## LiMgP [R-3m]
PET-OMAD-S (machine-learned potential) results
elastic stiffness c44: 35.48 GPa
Poisson's ratio ν_H in the Hill approximation: 0.189
speed of sound (longitudinal, polycrystalline): 7.087 km s⁻¹
transverse elastic wave velocity in the polycrystal: 4.388 km s⁻¹
θ_D from the mean sound velocity: 550.4 K